Simulation summary

SevenNet-0 (machine-learned potential) gives tetragonal Y₂ScAg in #123 an E_form of -0.18 eV per atom.
r2SCAN+rVV10 predicts that TaTi5Fe2 in P-4m2 has an E_form of 0.10 eV per atom.